DFT results

Crystal & Space group & measured & Theory & Remark & ΔE$_{f}$ [eV/atom] \\
\hline
YAcNa$_{2}$Te$_{3}$S & No. 6 & - & rVV10 & doubtful: it includes the strain energy of another functional's geometry & -1.5 \\
LiKCsSb & No. 160 & - & r²SCAN & - & -0.5 \\
AlTi & Cmme & AlTi (P4/mmm): formation enthalpy = -75 kJ/mol & mBEEF & doubtful: it includes the strain energy of another functional's geometry & -0.2 \\
Mo2WN6 & C222 & - & r²SCAN & - & -0.2 \\
ordered Sr$_{0.5}$Ca$_{0.5}$W$_{0.5}$Mo$_{0.5}$O$_{4}$ & No. 82 & - & PBEsol & - & -2.6 \\
MgIn2SiO6 & R3 & - & r²SCAN & - & -2.3 \\
TiW$_{3}$ & No. 25 & - & LDA & doubtful: it includes the strain energy of another functional's geometry & 0.1 \\
Sc$_{2}$La$_{6}$SO & No. 225 & - & HSE06 & - & -1.0 \\
Hf2Zr2S3Se5 & P3m1 & - & rev-vdW-DF2 & - & -1.6 \\
antiperovskite InCo$_{3}$N & - & - & HSE06 & doubtful & 0.0 \\
AgYSrSe$_{3}$ & No. 63 & - & r2SCAN+SOC & - & -1.8 \\
W$_{4}$TaMo & No. 65 & - & TPSS & doubtful: it includes the strain energy of another functional's geometry & -0.1 \\